First-principles data

A neutral Ga atom on Si's site in (110)-oriented Si surface capped with H atoms (periodic cell with a 1.25 nm² cross section) was studied in RPBE//r²SCAN+rVV10 (remark: r2SCAN+rVV10 missed its lab check), where its segregation energy from the sixth atomic layer to the top atomic layer (negative if favourable) equals 0.35 eV, its segregation energy from the sixth atomic layer to the second atomic layer (negative if favourable) equals 0.06 eV, its segregation energy from the sixth atomic layer to the third atomic layer (negative if favourable) equals 0.02 eV, its segregation energy from the sixth atomic layer to the fourth atomic layer (negative if favourable) equals -0.01 eV and its segregation energy from the sixth atomic layer to the top atomic layer, with that site's H gone to the gas as ½ H2 (negative if favourable) equals -0.23 eV.

A neutral P atom on Sb's site in clean InSb(110) (1.80 nm² cell) was studied in HSE06-D3(BJ)//r²SCAN+rVV10 (remark: r2SCAN+rVV10 missed its lab check), where its segregation energy from the sixth atomic layer to the top atomic layer (negative if favourable) equals 0.14 eV, its segregation energy from the sixth atomic layer to the second atomic layer (negative if favourable) equals -0.08 eV, its segregation energy from the sixth atomic layer to the third atomic layer (negative if favourable) equals 0.06 eV and its segregation energy from the sixth atomic layer to the fourth atomic layer (negative if favourable) equals -0.01 eV.

A neutral Si atom on Ga's site in clean GaP(001) with the (2×4) mixed-dimer reconstruction (2.36 nm² slab cell) was studied in rev-vdW-DF2//r²SCAN+rVV10 (remark: r2SCAN+rVV10 missed its lab check; the reference's carrier lies at the surface, so it depends on that one's depth), where its segregation energy from the sixth atomic layer to the top atomic layer (negative if favourable) equals -0.10 eV, its segregation energy from the sixth atomic layer to the second atomic layer (a fourfold site next to one cation) (negative if favourable) equals -0.35 eV, its segregation energy from the sixth atomic layer to the second atomic layer (a fourfold site next to two cations) (negative if favourable) equals -0.32 eV, its segregation energy from the sixth atomic layer to the second atomic layer (a threefold site next to one cation) (negative if favourable) equals -0.11 eV and its segregation energy from the sixth atomic layer to the fourth atomic layer (negative if favourable) equals -0.33 eV.